Computed values

| Crystal | Space group | Method | Volume [Å³ per atom] |
|---|---|---|---|
| Mo2V2O11 | P1, no. 1 | r2SCANh | 13.1 |
| PdAsP | Cc, no. 9 | r²SCAN | 18.4 |